Simulation summary

At the r2SCAN+rVV10 level, Ca4N2S in I41/amd shows a hole polaron level above the VBM of 0.62 eV and an E_ST(h⁺) of 0.16 eV. At the RPBE level, the (10-10) face of Ca5Ru19P12 in P-62m, no. 189 shows an E_ads(H) from RPBE of -0.748 eV. According to DFT-r2SCAN, CaSiTeO6 in P312 has a V/N of 11.8 Å3/atom. At the DFT-HSE06 level, In3AsTe3 in Cm, no. 8 shows a calculated minimum direct band gap of 0.44 eV and a calculated band-gap energy (incl. SOC) of 0.35 eV.